First-principles data

Crystal  Space group  System  Method  Distance from the H atom to its nearest neighbour, P (charge +1) [Å]  Distance from the H atom to its nearest neighbour, Al (charge -1) [Å]
cubic InAl3P4  P-43m, #215  H interstitial, atomically ordered alloy  DD-RSH-CAM  1.43  1.90